First-principles data

Formula; Symmetry; System; Method; Remark; Result
clean ruthenium (0001) surface; -; "reaction Ru(cymene)(chd) → C16H21Ru* + H* (by C-H scission; Ru(cymene)(chd) = (1,3-cyclohexadiene)(p-cymene)ruthenium) at a full inhibitor layer of acetylacetone (enol) (bound by Hacac → C5H7O2* + ½ H2; 2.5 per nm²), A = 1.57 nm², P = 10 Pa"; transition-state theory on r2SCAN+rVV10; "not checked against measurements; a spectator ligand has slipped on or left its metal; other bonds change too; the inhibitors move aside, over an unknown barrier; with estimated vibrations"; log10 of the reverse rate constant in s⁻¹ at 250 °C 1.4
rhombohedral GaInO4Zn; R3m; point defect Li_Zn, ordered host, defect charge -1, defect density 1E20/cm³, carrier scattering of phonons omitted, direction-averaged; r2SCAN + T-matrix and Boltzmann transport; "this method missed its lab check on dopants that give free carriers; the defect's scattering is probably a little low; the real, disordered material conducts heat much less well"; "kL (T = 200 K) 37.2 W/m-K; kL (T = 400 K) 15.9 W/m-K; kL (T = 600 K) 10.3 W/m-K"
cubic Al2Au; Fm-3m; point defect H_i, P_H2 = 1 bar, solid solution only, compounds not considered; r2SCAN meta-GGA; not checked against measurements; "log10 of the hydrogen solubility (atoms per host atom) at 100 °C -16.1; log10 of the hydrogen solubility (atoms per host atom) at 400 °C -9.9; log10 of the hydrogen solubility (atoms per host atom) at 800 °C -7.0"
TiO2 in the rutile structure with Ti partially replaced by In and Ta (4 and 4, respectively, in 8 formula units); -; stress-free P-421m cell, most stable atomic arrangement found; r2SCAN+rVV10; not checked against measurements; "average In–ligand bond length 2.155 angstrom; d_min of In bonds 2.091 angstrom; effective coordination number (ECoN) of In 5.9; largest deviation of In from its ideal lattice site 0.03 angstrom; average Ta–ligand bond length 1.987 angstrom; d_min of Ta bonds 1.944 angstrom"
dried amorphous SiO2, with strained, exposed Si and 1.4 free OH per nm²; -; "reaction [C6H5N]H* + HfCl4 → [C6H5N]HfCl3* + HCl at a full inhibitor layer of aniline (bound by aniline → C6H6N* + H*; 1.4 per nm²), less one molecule per cell,, 1.45 nm² cell"; r2SCAN+rVV10; "not checked against measurements; one patch of a glass that a learned potential made; the slab has a lower form"; "reaction energy from the separated reactants to the adsorbed products -0.05 eV; net reaction energy with reactants and products at infinite separation 0.38 eV"
the reaction NH3* + F* → NH2* + HF* on Mo(110) precovered with 10.7 F per nm²; -; 1.12 nm² cell; r2SCAN+rVV10//rev-vdW-DF2; "not checked against measurements; the layer rearranges into a higher form than its reference, and a lower one may exist; an adsorbed state may be short-lived; the layer has a lower arrangement that the search missed"; energy of reaction with all species adsorbed separately 0.71 eV
dissociation of adsorbed EtCp into cyclo[C(CHCH3)CHCHCHCH]* and H* on the Rh(111) surface; -; -; RPBE//rev-vdW-DF2; not checked against measurements; energy of reaction with all species adsorbed separately -0.27 eV
a single F adatom on monolayer MoS2; -; -; rev-vdW-DF2; the same calculation in r2SCAN+rVV10 missed its lab check on barriers; Ed (hopping, easiest direction) 0.477 eV
iridium thermal ALD on the Ir(211) surface by alternating Ir(CH2CHCH2)3 and O2 pulses; -; doses: 10 Pa for 2 s then 100 Pa for 10 s, with 5 s purges; a mean-field microkinetic model on rev-vdW-DF2 (worse than guessing on published processes); "this model missed its lab check; every site acts as a step edge in the model; the precursor already loosens a ligand as it lands; the model has no sink for the precursor's carbon, so any that stays limits growth; no growth of Ir, with solid IrO2 favoured; that may be false, as this functional puts deposition too far uphill; a gap in growth may be false, as a full layer can jam in the model"; net Ir atom uptake per ALD cycle at 200 °C 0.0057 atoms/nm²
Si–O bond cleavage in the low-k organosilicate cluster model Si(CH3)(OH)2–OSiH3 by two HF molecules in aqueous solution; -; explicit solvation by 3 extra waters, 1 molar etchant in preassociated form, associative channel; ωB97M-V/C-PCM//B3LYP-D4; "this method missed its lab check; the change with temperature is unreliable"; log10 of the per-bond transition state theory rate in s⁻¹ at 80 °C with 1 M preformed etchant complex -0.2
amorphous Al2O3 with 7.2 OH per nm²; -; "H2 adsorbed on a full inhibitor layer of (dimethylamino)trimethylsilane (bound by SiMe3(NMe2) + H* → SiC3H9* + C2H7N; 2.7 per nm²), 1.11 nm² cell"; transition-state theory on ωB97M-V//r2SCAN+rVV10; "r2SCAN+rVV10 missed its lab check on layers' densities and losses; one patch of a glass that a learned potential made; the slab has a lower form"; "Arrhenius E_des for intact molecular desorption at 250 °C 0.03 eV; log10 of the molecular desorption rate constant in s⁻¹ at 150 °C 12.1; log10 of the molecular desorption rate constant in s⁻¹ at 250 °C 12.2; log10 of the molecular desorption rate constant in s⁻¹ at 350 °C 12.3; log10 of the molecular desorption rate constant in s⁻¹ at 450 °C 12.3"
4H-polytype SiC, (0001) surface with bilayer steps, remaining dangling bonds terminated by H; -; "reaction NH2* → NH* + H* (decomposition of an adsorbed fragment; the group's H moves to a surface C atom that is two bonds from its site) at two neighbouring atoms of a step's edge (C-NH2 and bare C), in-plane supercell area 2.62 nm²"; r2SCAN+rVV10; "this method missed its lab check on barriers; the reference surface relaxed to a lower form"; "forward activation energy 1.20 eV; reverse barrier 1.56 eV"
surface dissociation step CH2CNH* + * → CH2CN* + H* on Ni/Si-terminated NiSi(111); -; -; r2SCAN+rVV10//rev-vdW-DF2; not checked against measurements; energy of reaction with all species adsorbed separately -0.34 eV
Cl_Ta defect 4.2 Å beneath the Si-terminated (10-12) surface of TaSi2; -; Cl moves off-site on relaxation; BEEF-vdW on rescaled rev-vdW-DF2 geometries; the same calculation in rev-vdW-DF2 missed its lab check on pure metals; reaction energy for substituting Cl for Ta, consuming HCl(g) and yielding ½ H2(g) and Ta(s) 5.92 eV
elementary step SiF4* → SiF3* + F* on Si-terminated MoSi2(112) (tetragonal phase) at an initial F* coverage of 14.5 nm⁻²; -; slab cell with a surface area of 1.24 nm²; rev-vdW-DF2; "this method missed its lab check on clean surfaces' barriers; the surface itself rearranges; the layer rearranges into a higher form than its reference, and a lower one may exist; an adsorbed state may be short-lived; the layer has a lower arrangement that the search missed; counts from the reactant's rearranged layer; the top may be too high, as its layer is in a higher form than the reactant's; may include a further rebuilding of the surface; only an estimate, as no saddle converged"; reverse barrier referenced to the products adsorbed separately 2.26 eV
ligand-exchange pathway from GaF3 + BH3 to GaHF2 + BH2F in the gas phase; -; -; PBE0-D3(BJ)//ωB97X-D3(BJ); not checked against measurements; singlet TS enthalpy at 298 K with respect to the isolated reactants (step 2 of 2) -104.6 kJ/mol